{"formula": "monoclinic HfO₂(1̄11) hydroxylated to 2.3 bridged and 2.3 terminal OH groups/nm²", "case": "surface Hf atom (bonded to 6 O, and to O of the adsorbate; 1.8 Å below the adsorbate-free surface's top heavy atom; one of 2 alike) beside the adsorbed product of the step OH* + CF3COOH → O2CCF3* + H2O, coverage 0.76 × 10¹⁴ cm⁻²", "xc": "r2SCAN ΔSCF on r2SCAN+rVV10 geometries", "remark": "its lab check passed, but had no case like this; the product may have lower forms; less sure for a transition metal in a compound", "core-level Hf 4f7/2 binding-energy shift (relative to the substrate's own line) [eV]": 0.12, "initial-state part of the Hf 4f7/2 shift (relative to the substrate's own line) [eV]": 0.04, "final-state (screening) part of the Hf 4f7/2 shift (relative to the substrate's own line) [eV]": 0.08}